Simulation summary

Au2CuSb2Sn [R3m, rhombohedral] by HSE => N(E) within ~0.2 eV of EF 0.261 states/eV per atom
Al5NbTi2 [Pmm2, orthorhombic] by rev-vdW-DF2 => N(E) within ~0.2 eV of EF 0.498 states/eV per atom
LaSeSnY [R3m, rhombohedral] by HISS => N(E) within ~0.2 eV of EF 0.223 states/eV per atom, average band velocity magnitude at EF 5.282 10⁵ m/s
Mo3Nb3Pt2 [R32, rhombohedral] by HSE (remark: doubtful: the average over energy may be far from the value at the Fermi level itself, and can even change the other way) => N(E) within ~0.2 eV of EF 0.776 states/eV per atom
HfNb3Sn2 [Amm2, orthorhombic] by r²SCAN => N(E) within ~0.2 eV of EF 0.649 states/eV per atom
CoTlSi [P21/m] by HSE => N(E) within ~0.2 eV of EF 0.422 states/eV per atom
Bi2SnZn [I-42d, tetragonal] by r²SCAN => N(E) within ~0.2 eV of EF 0.054 states/eV per atom
CHf3 [Immm, orthorhombic] by HSEsol => N(E) within ~0.2 eV of EF 0.554 states/eV per atom, average band velocity magnitude at EF 4.395 10⁵ m/s